First-principles data

With r2SCAN meta-GGA, we obtain for Sc3InO in No. 221 a calculated density of 5.06 g/cm3, an energy above the convex hull of competing phases of -25 meV atom⁻¹, a cohesive energy E_c of 5.08 eV atom⁻¹ and a D(E_F) of 0.65 per eV per atom.
With r²SCAN+rVV10, we obtain for Y3Ge2 in No. 127 a calculated density of 5.64 g/cm3, an energy above the convex hull of competing phases of 78 meV atom⁻¹, a cohesive energy E_c of 5.15 eV atom⁻¹ and a D(E_F) of 0.55 per eV per atom.
Calculations on Co5SiB2 in No. 140 with r2SCAN meta-GGA yield a calculated density of 7.74 g/cm3, an energy above the convex hull of competing phases of 15 meV atom⁻¹, a cohesive energy E_c of 5.31 eV atom⁻¹ and a D(E_F) of 0.36 per eV per atom.
Calculations on La6ZrO12 in No. 148 with r2SCAN meta-GGA yield a calculated density of 5.96 g/cm3, an energy above the convex hull of competing phases of 92 meV atom⁻¹, a cohesive energy E_c of 6.79 eV atom⁻¹ and a D(E_F) of 0.39 per eV per atom.
Calculations on NbAu in P4/nmm with r2SCAN meta-GGA yield a calculated density of 13.54 g/cm3, an energy above the convex hull of competing phases of 63 meV atom⁻¹, a cohesive energy E_c of 5.05 eV atom⁻¹ and a D(E_F) of 0.75 per eV per atom.
With r2SCAN meta-GGA, we obtain for RbPd2Se3 in No. 164 a calculated density of 5.44 g/cm3, an energy above the convex hull of competing phases of 5 meV atom⁻¹ and a cohesive energy E_c of 3.46 eV atom⁻¹.
Calculations on Pd3Zn5 in No. 123 with DFT (PBEsol) yield a calculated density of 9.76 g/cm3, an energy above the convex hull of competing phases of 47 meV atom⁻¹ and a D(E_F) of 0.31 per eV per atom.
With r²SCAN+U, we obtain for Sr2MnSbO6 in No. 87 a calculated density of 5.95 g/cm3 and an energy above the convex hull of competing phases of -23 meV atom⁻¹.
Calculations on ScZrSn in No. 194 with r2SCAN meta-GGA yield a calculated density of 6.40 g/cm3, an energy above the convex hull of competing phases of 44 meV atom⁻¹, a cohesive energy E_c of 4.91 eV atom⁻¹ and a D(E_F) of 0.98 per eV per atom.
With r²SCAN+rVV10, we obtain for Hg3HfSe2Cl6 in No. 14 a calculated density of 5.94 g/cm3, an energy above the convex hull of competing phases of -37 meV atom⁻¹ and a cohesive energy E_c of 3.13 eV atom⁻¹. Experimentally, Hg3HfSe2Cl6 (monoclinic) has a density of 5.88 g/cm³ (calculated from X-ray cell).
Calculations on CdZn2Se3 in No. 9 with r2SCAN meta-GGA yield a calculated density of 5.40 g/cm3, an energy above the convex hull of competing phases of 8 meV atom⁻¹ and a cohesive energy E_c of 2.75 eV atom⁻¹.
With r2SCAN meta-GGA, we obtain for ScPtAl in No. 62 a calculated density of 8.47 g/cm3, an energy above the convex hull of competing phases of -94 meV atom⁻¹, a cohesive energy E_c of 5.66 eV atom⁻¹ and a D(E_F) of 0.43 per eV per atom.